Computed values

At the r2SCAN level, orthorhombic LaBiRu2O7 (No. 74) shows a nearest neighbours (Ru–O) of 2.00 Å, a nearest neighbours (Bi–O) of 2.23 Å and a nearest neighbours (La–O) of 2.28 Å. At the r2SCAN+rVV10 shifted to the HSE06 gap level, cubic La3Ag3Sb4 (No. 220) shows a direct absorption at 589 nm of 62 per μm and an efficiency of an ideal solar cell 0.5 μm thick by direct absorption of 23.0 %.